DFT results

MnPdAsO6 in C2/c, No. 15 / r2SCAN+U and HSE06 / wavenumber of the most intense infrared band: 584 cm⁻¹ / maximum IR mode intensity: 1541 km/mol / total infrared absorption intensity: 7364 km/mol / highest LO frequency of the IR-active modes: 726 cm⁻¹
InAlSnF6 in Cm, No. 8 / r2SCAN+rVV10 and r2SCAN / wavenumber of the most intense infrared band: 604 cm⁻¹ / maximum IR mode intensity: 570 km/mol / total infrared absorption intensity: 3323 km/mol / highest LO frequency of the IR-active modes: 672 cm⁻¹
CaVSb2O8 in Cmmm, No. 65 / r2SCAN+U and HSE06 / wavenumber of the most intense infrared band: 633 cm⁻¹ / maximum IR mode intensity: 3079 km/mol / total infrared absorption intensity: 13517 km/mol / highest LO frequency of the IR-active modes: 858 cm⁻¹
Ca4PtO6 in R-3c, No. 167 / r2SCAN / wavenumber of the most intense infrared band: 406 cm⁻¹ / maximum IR mode intensity: 1314 km/mol / total infrared absorption intensity: 7079 km/mol / highest LO frequency of the IR-active modes: 647 cm⁻¹
scheelite-type CaMoO4 in I41/a / r2SCAN / wavenumber of the most intense infrared band: 797 cm⁻¹ / maximum IR mode intensity: 2107 km/mol / total infrared absorption intensity: 4529 km/mol / highest LO frequency of the IR-active modes: 916 cm⁻¹
Ni(H2PO4)2·2H2O in P21/c, No. 14 / r2SCAN+U+rVV10 and HSE06 / wavenumber of the most intense infrared band: 3036 cm⁻¹ / maximum IR mode intensity: 5218 km/mol / total infrared absorption intensity: 27517 km/mol / highest LO frequency of the IR-active modes: 3410 cm⁻¹
tetradymite-type Bi2TeSe2 / r2SCAN+rVV10 and r2SCAN / wavenumber of the most intense infrared band: 65 cm⁻¹ / maximum IR mode intensity: 1927 km/mol / total infrared absorption intensity: 2644 km/mol / highest LO frequency of the IR-active modes: 166 cm⁻¹
MgCdTe2 in P3m1, No. 156 / r2SCAN+rVV10 and r2SCAN / wavenumber of the most intense infrared band: 221 cm⁻¹ / maximum IR mode intensity: 572 km/mol / total infrared absorption intensity: 1277 km/mol / highest LO frequency of the IR-active modes: 260 cm⁻¹